Calculated properties

HSE06 hybrid DFT run on Ra2Sr(O2)3 (space group Immm) finished: computed least direct gap = 4.07 eV, computed band gap with spin-orbit coupling = 4.08 eV, density = 7.04 g/cm³, energy above competing phases = 31 meV/atom
r2SCAN+U run on MnAsO4 (space group P2_1/c) finished: computed least direct gap = 1.31 eV
HSE06 hybrid DFT run on NaAgPdF6 (space group P312) finished: computed least direct gap = 2.37 eV
HSE06 hybrid DFT run on Rb3Lu3Te2S4 (space group P-3m1) finished: computed least direct gap = 1.82 eV
HSE06 hybrid DFT run on Lu(SeO3)F (space group P2_1/m) finished: computed least direct gap = 5.52 eV
HSE06 hybrid DFT run on Tl2HgTe4 (space group I-42d) finished: computed least direct gap = 1.17 eV
HSE06 hybrid DFT run on Na2CuP (space group P6_3/mmc) finished: computed least direct gap = 0.51 eV, density = 3.16 g/cm³
HSE06 hybrid DFT run on In2TiBr6 (space group P4/mnc) finished: computed least direct gap = 1.89 eV
DFT (PBE) run on MgScAlO4 (space group P2/m) finished: computed least direct gap = 4.09 eV
PBE0 run on HgCr2O4 (space group Fd-3m) finished: computed least direct gap = 3.84 eV, density = 7.52 g/cm³; vs expt.: density 7540 kg/m³ (cubic F)
r2SCAN+U run on FeF3 (space group Pmmm) finished: computed least direct gap = 3.72 eV
r2SCAN0 run on AlBO3 (space group C2/c) finished: computed least direct gap = 10.48 eV, density = 3.88 g/cm³, energy above competing phases = 44 meV/atom